First-principles data

crystal  case  theory  static ω_min in the supercell (SCPH, r2SCAN-corrected ML potential, T = 300 K) [cm⁻¹]  static frequency of the softest cell-doubling mode at 300 K (SCPH, r2SCAN-corrected potential) [cm⁻¹]  static-limit frequency of the softest q = 0 optical phonon at 300 K from SCPH with a machine-learned force field corrected to r²SCAN [cm⁻¹]  lowest optical phonon frequency at q = 0 in the static limit, if the mode is polar, at 300 K from SCPH with a machine-learned potential corrected to r2SCAN [cm⁻¹]  anharmonicity measure σ including zero-point motion at 300 K from SCPH with an r2SCAN-corrected potential  SCPH volume V at T = 300 K with an interatomic potential corrected to the r2SCAN level [Å^3/atom]
cubic KSbF6  temperature: 300  self-consistent phonons (a learned potential corrected by r2SCAN, on DFT's structure as the potential relaxed it when warm)  7  14  7  7  0.30  16.96